DFT results

Crystal	Space group	System	Functional	Result
Al₂IrCoBe₈	P4̄m2	at 6 GPa	HSE06	volume 8.7 Å³/atom
C₃NH₅Br	-	nanosheet	HSEsol	calculated band gap 5.24 eV